First-principles data

We ran PBEsol on a 2D sheet of TeMoO6 (with the lattice vectors of WMoO6) and found that its lowest zone-center optical phonon frequency (negative if imaginary) is 74.56 cm-1.